{"compound": "Ir", "space_group": "Fm-3m", "system": "A step (close-packed, with a square microfacet) on the (111) surface, unreconstructed, one layer high, from the vicinal (557) surface with terraces 13.3 Å wide, for the Ir atom with 10 neighbours within 3.25 Å", "method": "PBEsol", "outward relaxation perpendicular to the vicinal surface relative to the bulk-terminated position [Å]": 0.05, "average relative bond-length change Δd/d_bulk [%]": 0.1, "occupied d-band center relative to the Fermi level [eV]": -3.27}
{"compound": "amorphous Si3N4 with 4.3 NH2 and 4.3 NH per nm²", "system": "reaction N-H* + MoCl5 → N-MoCl4* + HCl at a full inhibitor layer of CF3COOH (bound by CF3COOH + NH2* → C2O2F3* + NH3; 3.4 per nm²), less one molecule per cell,, 1.16 nm² cell, gas at 10 Pa", "method": "transition-state theory on HSE06-D3(BJ)//r²SCAN+rVV10", "remark": "not checked against measurements; its edge-sharing tetrahedra may be unusually reactive; one patch of a glass that a learned potential made; the slab has a lower form; with estimated vibrations", "log10(net TOF / s⁻¹) at 250 °C, without competing reactions": -2.7, "log10(net TOF / s⁻¹) at 400 °C, without competing reactions": -2.4, "log10(net TOF / s⁻¹) at 550 °C, without competing reactions": -2.1}